Calculated properties

ordered MgSe$_{0.5}$S$_{0.5}$ [R$\bar{3}$m] by r2SCAN+rVV10 -> formation energy -1.55 eV/atom
CaIr$_3$PtSn$_3$Sb$_9$ [R3] by r2SCAN+rVV10 -> formation energy -0.48 eV/atom
Ca3MoN3 [P63/m] by r2SCAN -> formation energy -1.00 eV/atom
LiRhO$_2$ [Fd$\bar{3}$m] by r2SCAN -> formation energy -1.42 eV/atom
Sr2MgTeO6 [R-3m] by r2SCAN -> formation energy -2.47 eV/atom
A15 Ti$_3$Sb by PBEsol -> formation energy -0.43 eV/atom
chalcopyrite AgFeSe$_2$ [I$\bar{4}$2d] by r2SCAN -> formation energy -0.32 eV/atom
Sb4O4BrF3 [P-1] by r2SCAN+rVV10 -> formation energy -1.73 eV/atom